Nb6PdPt (Pm-3) was studied in LDA, where its ΔHf equals -0.3 eV per atom.

TiGeAs (P4/nmm) was studied in PBEsol, where its ΔHf equals -0.6 eV per atom.